DFT results

With SevenNet-l3i5 (machine-learned potential), we obtain for Rb$_3$CsS$_2$ in P$\bar{4}$m2, No. 115 a G$_{VRH}$ of 5.63 GPa, a Hill Young's modulus E$_H$ of 14.95 GPa, a single-crystal elastic constant C11 of 21.73 GPa, a single-crystal elastic constant C12 of 13.70 GPa, a single-crystal elastic constant C13 of 7.85 GPa and a single-crystal elastic constant C33 of 27.49 GPa.

With SevenNet-l3i5+D3(BJ) (machine-learned potential), we obtain for CaBa$_2$B$_2$S$_6$ in C2/m, No. 12 a G$_{VRH}$ of 14.95 GPa, a Hill Young's modulus E$_H$ of 40.18 GPa, a Hill-averaged Poisson ratio of 0.344, a v$_L$ (polycrystal) of 4.306 km s⁻¹, a S-wave velocity of the polycrystalline material of 2.101 km s⁻¹ and a Debye temperature derived from elastic moduli of 245.1 K.

With GGA-PBEsol, we obtain for In$_3$LiSb$_2$Te$_2$ in P$\bar{4}$m2, No. 115 a G$_{VRH}$ of 14.66 GPa, a Hill Young's modulus E$_H$ of 38.26 GPa, a single-crystal elastic constant C11 of 63.37 GPa, a single-crystal elastic constant C12 of 15.97 GPa and a single-crystal elastic constant C13 of 24.98 GPa.

With SevenNet-0 (machine-learned potential), we obtain for PdCu$_2$V in I4/mmm, No. 139 a G$_{VRH}$ of 36.21 GPa, a Hill Young's modulus E$_H$ of 99.81 GPa, a max. Γ phonon freq. (computed cell) of 270.8 1/cm, a ΔE$_{mix}$ vs. P4/mmm VCu$_3$ and P4/mmm VPd$_3$ of -52.22 meV atom⁻¹, a Hill-averaged Poisson ratio of 0.378 and a v$_L$ (polycrystal) of 4.502 km s⁻¹.

With PET-OMAD-S (machine-learned potential), we obtain for WSc$_2$B$_6$ in P6/mmm, No. 191 a G$_{VRH}$ of 210.7 GPa, a Hill Young's modulus E$_H$ of 480.3 GPa, a single-crystal elastic constant C11 of 556.7 GPa, a single-crystal elastic constant C12 of 31.91 GPa, a single-crystal elastic constant C13 of 125.0 GPa and a single-crystal elastic constant C33 of 342.3 GPa.

With MACE-MPA-0 (machine-learned potential), we obtain for BaIn2Te2Se2 in C2 a G$_{VRH}$ of 12.20 GPa, a Hill Young's modulus E$_H$ of 30.63 GPa, a max. Γ phonon freq. (computed cell) of 205.1 1/cm, a ΔE$_{mix}$ vs. I422 BaIn$_2$Te$_4$ and I422 BaIn$_2$Se$_4$ of 17.53 meV atom⁻¹, a Hill-averaged Poisson ratio of 0.255 and a v$_L$ (polycrystal) of 2.703 km s⁻¹.

With DFT-LDA, we obtain for AlBiSe in P21/m a G$_{VRH}$ of 12.15 GPa, a Hill Young's modulus E$_H$ of 30.43 GPa and a Hill-averaged Poisson ratio of 0.253.

With GGA-PBEsol, we obtain for GdTeCl in P4/nmm, No. 129 a G$_{VRH}$ of 33.59 GPa, a Hill Young's modulus E$_H$ of 86.17 GPa, a single-crystal elastic constant C11 of 96.39 GPa, a single-crystal elastic constant C12 of 57.02 GPa, a single-crystal elastic constant C13 of 40.76 GPa and a single-crystal elastic constant C33 of 126.0 GPa.

With MACE-MPA-0 (machine-learned potential), we obtain for Ga$_2$GeTe$_4$ in C2/m, No. 12 a G$_{VRH}$ of 14.70 GPa, a Hill Young's modulus E$_H$ of 36.95 GPa, a Hill-averaged Poisson ratio of 0.256, a v$_L$ (polycrystal) of 2.818 km s⁻¹, a S-wave velocity of the polycrystalline material of 1.613 km s⁻¹ and a Debye temperature derived from elastic moduli of 171.1 K.

With PET-MAD-S 1.6 (machine-learned potential), we obtain for SnGaAlMgAs$_4$ in I$\bar{4}$, No. 82 a G$_{VRH}$ of 29.73 GPa, a Hill Young's modulus E$_H$ of 76.33 GPa, a max. Γ phonon freq. (computed cell) of 332.2 1/cm, a ΔE$_{mix}$ vs. I$\bar{4}$2m MgGa$_2$SnAs$_4$ and I$\bar{4}$2m MgAl$_2$SnAs$_4$ of 0.863 meV atom⁻¹, a Hill-averaged Poisson ratio of 0.284 and a v$_L$ (polycrystal) of 4.710 km s⁻¹.

With GGA-PBEsol, we obtain for HfS2 in Fd-3m a G$_{VRH}$ of 31.51 GPa, a Hill Young's modulus E$_H$ of 76.99 GPa, a single-crystal elastic constant C11 of 75.86 GPa, a single-crystal elastic constant C12 of 31.23 GPa, a single-crystal elastic constant C44 of 39.70 GPa and a max. Γ phonon freq. (computed cell) of 330.1 1/cm.

Calculations on YInNa$_2$I$_6$ in R3, No. 146 with GGA-PBEsol yield a G$_{VRH}$ of 4.59 GPa, a Hill Young's modulus E$_H$ of 12.44 GPa, a single-crystal elastic constant C11 of 19.11 GPa, a single-crystal elastic constant C12 of 10.96 GPa and a single-crystal elastic constant C13 of 11.84 GPa.

Calculations on IrMoZrHf in P4mm, No. 99 with MACE-MPA-0 (machine-learned potential) yield a G$_{VRH}$ of 70.08 GPa, a Hill Young's modulus E$_H$ of 185.9 GPa, a single-crystal elastic constant C11 of 287.0 GPa, a single-crystal elastic constant C12 of 146.6 GPa, a single-crystal elastic constant C13 of 108.2 GPa and a single-crystal elastic constant C33 of 310.2 GPa.

With SevenNet-l3i5 (machine-learned potential), we obtain for LiNaRb$_2$Te$_2$ in P$\bar{4}$m2, No. 115 a G$_{VRH}$ of 7.61 GPa, a Hill Young's modulus E$_H$ of 19.58 GPa, a single-crystal elastic constant C11 of 24.27 GPa, a single-crystal elastic constant C12 of 9.60 GPa, a single-crystal elastic constant C13 of 11.33 GPa and a single-crystal elastic constant C33 of 24.56 GPa.

With PET-OMat-S (machine-learned potential), we obtain for V$_4$Nb$_2$ZrHfGe$_4$ in I4mm, No. 107 a G$_{VRH}$ of 57.77 GPa, a Hill Young's modulus E$_H$ of 154.9 GPa, a single-crystal elastic constant C11 of 340.3 GPa, a single-crystal elastic constant C12 of 41.03 GPa, a single-crystal elastic constant C13 of 96.28 GPa and a single-crystal elastic constant C33 of 311.3 GPa.

Calculations on CdSr$_4$ in Pm$\bar{3}$m, No. 221 with PET-OMat-S (machine-learned potential) yield a G$_{VRH}$ of 6.09 GPa, a Hill Young's modulus E$_H$ of 15.85 GPa, a single-crystal elastic constant C11 of 24.66 GPa, a single-crystal elastic constant C12 of 7.68 GPa, a single-crystal elastic constant C44 of 4.86 GPa and a Hill-averaged Poisson ratio of 0.302.